First-principles data

An Ir substitutional on In in β-W-type Nb3In (on 1 of 8 sublattice sites) was studied in LDA, where its D(E) averaged from about 0.4 eV below to about 0.4 eV above E_F equals 1.199 states/eV per atom. HfTi2PtAu2Al3 (space group Amm2) was studied in PBEsol, where its D(E) averaged from about 0.4 eV below to about 0.4 eV above E_F equals 0.562 states/eV per atom.